Computed values

At the PBEsol on r²SCAN+rVV10 geometries level, BaZrO3 crystallized in a perovskite lattice ((111)-oriented film under 0% biaxial strain, space group C2/m, pseudocubic setting with a ≤ b ≤ c) (remark: this method missed its lab check; its symmetry isn't settled) shows an ion-clamped dielectric constant in the a direction of 4.93, a high-frequency relative permittivity ε∞ in the b direction of 4.93 and an ε∞ along c of 4.94.
According to r²SCAN+rVV10, a loss peak (mostly the O-H stretch of OH bonded to Hf) in the infrared difference spectrum (after less before, reacting groups only, field normal to the surface, 20 cm-1 line width) of the step O-H* + HfCl4 → O-HfCl3* + HCl on hydroxylated m-HfO2(-111) with 2.3 terminal and 2.3 bridging OH groups per nm² (cell covering 1.3 square nanometres) (remark: not checked against measurements; the product may have lower forms) has an integrated IR intensity of a single line as high as the loss peak, per cell of 12 km/mol.
At the PBE0-D3(BJ)//ωB97X-D3(BJ) level, the gas-phase dissociative ionization e⁻ + IrCp(C4H6) → Ir(C4H6)⁺ + Cp + 2 e⁻ (ligand: butadiene) (remark: not checked against measurements) shows a 0 K thermochemical limit for the reaction of 11.71 eV.
At the binary-encounter-Bethe (BEB) theory on Hartree-Fock orbitals with an ωB97M-V threshold level, gaseous GeH2(PMe3) (name: dihydrido(trimethylphosphine)germanium) (remark: not checked against measurements) shows a total electron-impact ionization cross section Q_ion(50 eV) of 16.7 Å², a total electron-impact ionization cross section Q_ion(70 eV) of 17.0 Å², a total electron-impact ionization cross section Q_ion(100 eV) of 15.9 Å², a total electron-impact ionization cross section Q_ion(200 eV) of 12.0 Å², a total electron-impact ionization cross section Q_ion(500 eV) of 6.79 Å² and a total electron-impact ionization cross section Q_ion(1000 eV) of 4.05 Å².
At the DFT-PBEsol level, the band of the Si-F stretch of F bonded to Si (mixed with the motion of the slab's own bonds; 9 modes per cell) on β-Si3N4(0001) with 6.0 F and 6.0 NH per nm² (cell covering 1.5 square nanometres) (remark: not checked against measurements) shows an out-of-plane IR intensity per cell of 260 km/mol.
At the ωB97M-V//PBE0-D3(BJ) level, the gas-phase reaction HfCpEt3 → HfCpEt2 + Et (remark: not checked against measurements) shows a BDE at 298 K of 310.9 kJ mol⁻¹, a G(products) − G(reactants) at 298 K and 1 bar of 255 kJ mol⁻¹, a G(products) − G(reactants) at 500 K and 1 bar of 215 kJ mol⁻¹ and a G(products) − G(reactants) at 700 K and 1 bar of 176 kJ mol⁻¹.
At the r²SCAN + a Boltzmann size-effect model level, ScCu2Si2 (#139) (monocrystalline with (101) top facet, current flow along [010], zero surface specularity) (remark: not checked against measurements; its bulk resistivity comes from a calculation that missed its lab check) shows an electrical resistivity as a 5 nm thin film at 295 K of 30.3 μΩ-cm, an electrical resistivity as a 10 nm thin film at 295 K of 20.4 μΩ-cm and an electrical resistivity as a 20 nm thin film at 295 K of 14.9 μΩ-cm.
According to transition-state theory on HSE06-D3(BJ)//r²SCAN+rVV10, bis(ethylcyclopentadienyl)ruthenium adsorbed on a full inhibitor layer of (diethylamino)trimethylsilane (bound by SiMe3(NEt2) + H* → SiC3H9* + C4H11N; 2.8 per nm²) on amorphous SiO2 with 4.1 OH per nm² (1.45 nm² cell) (remark: not checked against measurements; one patch of a glass that a learned potential made; the slab has a lower form; with estimated vibrations) has a 150 °C rate constant for desorption as the intact molecule, as log10(k/s⁻¹) of 11.8.
According to ωB97M-V//ωB97X-D3(BJ), the addition reaction WOCl4 + BH3 → WH(BH2O)Cl4 in the gas phase (remark: not checked against measurements; a species has a lower, rearranged form) has a ΔrH(298 K) of -28.4 kJ mol⁻¹, a free enthalpy of reaction ΔrG at 100 °C and 1 bar of 15.0 kJ mol⁻¹, a free enthalpy of reaction ΔrG at 200 °C and 1 bar of 27.5 kJ mol⁻¹, a free enthalpy of reaction ΔrG at 300 °C and 1 bar of 40.1 kJ mol⁻¹ and a free enthalpy of reaction ΔrG at 400 °C and 1 bar of 52.5 kJ mol⁻¹.
At the r²SCAN+rVV10 level, layered hexagonal (held flat) Al0.67Sc0.33N with B on 16.7% of the cation sites (clamped to the wurtzite phase's (0001) plane at +3% biaxial strain, one quasi-random Al24Sc16B8N48 cell) shows a unit-cell volume per cation site of 21.90 Å3, a unit-cell c/a ratio of 1.389 and a mean in-plane stress (tensile positive) of 0.8 GPa.
At the r²SCAN+rVV10 level, the reaction GaCl3(g) + H* → GaCl2* + HCl(g) (exchange with a surface group; the two bonds swap partners) at a surface Ge atom on H-covered Ge(001)-2×1 (2.56 nm² cell) (remark: not checked against measurements; a lower path may exist) shows an activation barrier from the adsorbed state of 1.14 eV, a ΔE‡ measured from the infinitely separated reactants of 0.31 eV, a barrier for the back reaction of the adsorbed products of 0.71 eV and an overall reaction barrier, maximum energy rise from any state to a subsequent state, including product desorption of 1.14 eV.
According to RPBE//rev-vdW-DF2, conversion of the ring species cyclo[CCCH2CHCHCCH2CH]* to cyclo[CCCH2CHCHCCHCH]* with release of H* onto Rh(111) (remark: not checked against measurements) has an energy change of the surface reaction, each species adsorbed on its own of -0.19 eV.
At the DFT-r2SCAN level, a Si vacancy (VSi) in 4H-SiC (#186) (4H polytype, -4 charge state, Si site with 4 C neighbors at 1.88–1.89 Å) (remark: such values missed their lab check) shows a mean C 1s BE shift vs. defect-free bulk in the initial-state approximation (3 atoms 2.1 Å from the defect centre, lower-valued of 2 groups at this distance) of -3.25 eV and an initial-state ΔEB(C 1s) w.r.t. perfect crystal (one atom at r = 2.1 Å from defect center, higher-valued of 2 site types at this r) of -3.07 eV.
At the ωB97M-V level, the gas-phase reaction InH2(tBu) → InH + isobutane (remark: not checked against measurements; spin-contaminated) shows a ΔH^‡(298 K), single step of 202.2 kJ mol⁻¹, a one-step free-energy barrier, ΔG‡, at T = 298 K and p = 1 bar of 198 kJ mol⁻¹, a one-step free-energy barrier, ΔG‡, at T = 500 K and p = 1 bar of 196 kJ mol⁻¹, a one-step free-energy barrier, ΔG‡, at T = 700 K and p = 1 bar of 195 kJ mol⁻¹ and a single-step entropy of activation, ΔS‡, at 298 K and 1 bar of 13 J/(mol K).
At the r²SCAN on r²SCAN+rVV10 geometries level, intact adsorbed EtSH on bare monoclinic-phase ZrO2 (-111) substrate (surface concentration Γ = 0.75 nm⁻²) shows an adsorbate-induced VL shift vs. the surface before adsorption of -0.31 eV.
At the r²SCAN on HSE06 geometries level, the Ga-Fe pair (Ga_Si–Fe_i) in Si (charge 0, spin 3/2, about C3v symmetry, nucleus: Si with 4 Si at 2.35 to 2.36 Å, 4.58 Å from the atom with the most spin, mean of 3 alike) (remark: the isotropic part lacks core polarization) shows an A_iso(²⁹Si) of -3.12 MHz and an axial spin-dipolar term b of the ²⁹Si A-tensor (A∥ = a_iso + 2b) of -0.41 MHz.